GFN1-xTB (tight binding) predicts that W4S5Se3 (P3m1) ((0001) in-plane biaxial strain of -3%) (remark: doubtful) has a direction-averaged hole mass m_h (harmonic mean) of 0.931 m0.
r²SCAN+D3(BJ) gives cubic LaAlO3 (Pm-3m) (+1.5% uniaxial strain along [110]) a direction-averaged hole mass m_h (harmonic mean) of 0.916 m0, an E(ε) − E(0) of 2.741 meV atom⁻¹ and a σ_uniaxial (tensile > 0) of 5.386 GPa.